[DD-PBE0 on HSE06 geometries] tetragonal ZrSiO4 [I41/amd], Al substituting for Si complexed with an interstitial H atom, charge -1, spin 1/2, about C1 symmetry, nucleus: Zr with 8 O at 2.17 to 2.34 Å and 1 H at 2.49 Å, with the most spin (remark: not checked against measurements; this charge is never the stable one): ⁹¹Zr nuclear quadrupole coupling constant (NQCC) = -59.7 MHz
[PBEsol on HSE06 geometries] monoclinic ZrO2, Al substituting for Zr complexed with N substituting for O, charge +1, spin 1/2, on the O site with 3 Zr at a mean 2.09 Å, about C1 symmetry, nucleus: Zr with 7 O at 2.01 to 2.36 Å, 3.28 Å from the atom with the most spin (remark: this charge is never the stable one): ⁹¹Zr nuclear quadrupole coupling constant (NQCC) = 34.1 MHz, net spin within the atom's Voronoi cell = 0.012 electrons